First-principles data

| Formula | Symmetry | Case | Method | Remark | Result |
|---|---|---|---|---|---|
| the aqueous cleavage of the Si-O bond of SiF3-OH by H3PO4 | - | 3 further explicit waters, etchant at 1 mol/L, associative path | r²SCAN-D4/SMD//B3LYP-D4 | this method missed its lab check | ΔG of the reactant complex vs. separated reactants (25 °C) 7.0 kJ/mol; Gibbs free energy at 25 °C of adduct intermediate Int1 referenced to the infinitely separated reactants 4.7 kJ/mol; relative free energy of TS2 at 25 °C (Si-O bond formation, separated reactants taken as zero) 25.0 kJ/mol; G_rel of intermediate 2 (adduct, 25 °C, reference: reactants at infinite separation) 14.4 kJ/mol; G_rel of the 3rd intermediate (adduct, T = 25 °C, zero at isolated reactants) 8.0 kJ/mol; relative Gibbs energy of TS4 (Si-O bond breaking, 25 °C, separated reactants set to zero) 33.7 kJ/mol |
| NiAl | Pm-3m | ledge along [1-10] on the (110)-oriented surface, unreconstructed single-layer step, vicinal (5 5 -1) surface, terrace width 14.3 Å, most stable edge termination in PBEsol at mid-range chemical potentials, lowest-coordinated atom 7-fold Al, excess of 0.5 Al atoms per period relative to bulk plus terraces, averaged over the 10-fold coordinated Al atoms (cutoff 2.98 Å) | PBEsol | - | outward relaxation perpendicular to the vicinal surface relative to the bulk-terminated position 0.09 Å; mean signed deviation of bond lengths from their bulk values 1.0 % |
| AlP | F-43m | Mn_Al at the ISF on the (111) plane, net charge -1 e | r2SCAN | - | magnetic moment of the manganese atom on the lattice site closest to the fault 4.32 μB; magnetic moment of Mn far from the fault 4.30 μB |
| clean ruthenium (0001) surface | - | reaction Ru(PhEt)(Et-chd) → Ru(PhEt)* + Et-chd* (Ru(PhEt)(Et-chd) = (1-ethyl-1,4-cyclohexadiene)(ethylbenzene)ruthenium), 10 Pa gas pressure, 1.01 nm² cell | transition-state theory on rev-vdW-DF2//r²SCAN+rVV10 | this method missed its lab check on sticking probabilities; a higher saddle may lie on the way | base-10 logarithm of the reverse rate coefficient in s⁻¹ at 250 °C -9.7; log10 of the reaction probability at 250 °C 0.0 |